With r²SCAN, we obtain for tetragonal ordered Li2S0.5Se0.5 in P4/mmm a hole effective mass (harmonic mean over directions) of 0.716 m0.

With MS0, we obtain for a tin substitutional on bismuth (SnBi) in tetragonal Mg2InBi in P4/mmm (1 of 8 replaced) a DOS within ~0.4 eV of EF of 0.383 states/eV per atom.